| Compound | Space group | Theory | Remark | Magnetic moment [μB/atom] |
|---|---|---|---|---|
| AgZn$_2$ScO$_4$ | P$\bar{3}$m1, no. 164 | HSE06 | - | 0.00 |
| CeY$_2$Nb$_3$O$_{12}$ | C2/c, no. 15 | r2SCAN | the magnetic order is undecided | 0.06 |
| CsKCa$_6$Si$_2$As$_2$ | R3m, no. 160 | r2SCAN | - | 0.00 |
| monoclinic Sr₂PdPtO₆ | No. 11 | r2SCAN+rVV10 | - | 0.00 |
| Mn$_4$FeCr$_7$N$_{12}$ | P4mm, no. 99 | r2SCAN | - | 0.00 |
| RbSnBi | P6$_3$mc, no. 186 | r2SCAN+rVV10 | - | 0.00 |
| half-Heusler hafnium nickel tin | F$\bar{4}$3m, no. 216 | r2SCAN | - | 0.00 |
| NaCa$_6$O$_6$(O$_2$) | P2$_1$/c, no. 14 | r2SCAN+U | the magnetic order is undecided | 0.07 |